Calculated properties

formula & symmetry & experiment & method & remark & result \\
\hline
SrMoO4 & P21/c & SrMoO4 (scheelite, I41/a): refractive index 1.94 (single crystal) & r2SCAN shifted to the HSE06 gap & - & n(0) 1.92; high-frequency dielectric constant ε$_∞$ 3.69; index of refraction n for 589 nm light 1.96; long-wavelength Δn 0.080; Δn at 589 nm 0.087; Abbe coefficient 34 \\
tetragonal AgMgSrSi$_2$ & I$\bar{4}$m2, #119 & - & r2SCAN meta-GGA & - & bulk modulus B$_0$ 66 GPa \\
hexagonal GaCoDy$_3$Se$_7$ & P6$_3$, #173 & - & HSE06 hybrid DFT & 4f levels left out & computed minimum direct band gap 2.30 eV \\
trigonal TaTiTe$_4$ & P$\bar{3}$m1, #164 & - & r2SCAN+rVV10 & - & unscreened Drude plasma frequency ħω_p 3.32 eV; smallest principal Drude plasma energy ħω_p 1.44 eV; lowest plasmon energy 18.03 eV; solar energy absorption of an opaque layer 56 %; luminous transmittance T$_{lum}$ for a 10 nm thin film 49 %; hyperbolic bandwidth 0.00 eV \\
BaSbTeO6 & P312 & - & r2SCAN meta-GGA & - & main component V$_{zz}$ of the EFG tensor at Ba -8.55 ×10²¹ V/m²; EFG asymmetry (Ba) 0.00; modulus of the barium nuclear quadrupole coupling e²Qq/h 48.8 MHz; highest nuclear quadrupole resonance frequency of barium 24.4 MHz; main component V$_{zz}$ of the EFG tensor at Sb 3.06 ×10²¹ V/m²; EFG asymmetry (Sb) 0.00 \\
tetragonal MoSnGaO$_6$ & P4$_2$nm, #102 & - & r2SCAN+U & - & elastic stiffness C11 295 GPa; elastic stiffness C12 188 GPa; elastic stiffness C13 165 GPa; elastic stiffness C33 439 GPa; elastic stiffness C44 116 GPa; elastic stiffness C66 202 GPa \\
monoclinic Rh$_2$CoRb$_3$Se$_6$ & C2/m, #12 & - & r2SCAN meta-GGA & - & E$_{form}$ -0.78 eV atom⁻¹ \\
monoclinic In$_2$Nb$_4$Ta$_5$ & C2/m, #12 & - & r2SCAN meta-GGA & - & n(Ta 5d) per atom summed over filled states 4.0; band center ε_5d − E$_F$ of occupied Ta states -1.75 eV; n(Nb 4d) per atom summed over filled states 4.3; band center ε_4d − E$_F$ of occupied Nb states -1.76 eV; n(In 5s) per atom summed over filled states 1.0; band center ε_5s − E$_F$ of occupied In states -6.49 eV \\
HfPdCuSi2 & I-4m2 & - & r2SCAN meta-GGA & - & reflectance dip wavelength 700 nm; reflectivity at the dip wavelength 46 % \\
triclinic CuFr$_2$AsS$_4$ & P$\bar{1}$, #2 & - & r2SCAN+rVV10 & - & modulus of the arsenic nuclear quadrupole coupling e²Qq/h 13.6 MHz; highest nuclear quadrupole resonance frequency of arsenic 7.27 MHz \\
monoclinic CuPtPdLa$_2$ & P2$_1$/m, #11 & - & r2SCAN meta-GGA & - & reflectivity at 450 nm 44 %; reflectivity at 550 nm 44 %; reflectivity at 633 nm 46 %; reflectivity at 650 nm 47 % \\
monoclinic PuULa$_2$N$_6$ & P2$_1$/c, #14 & - & r2SCAN meta-GGA & - & n(N 2p) per atom summed over filled states 3.7; occupied N 2p band centre relative to the VBM -2.40 eV \\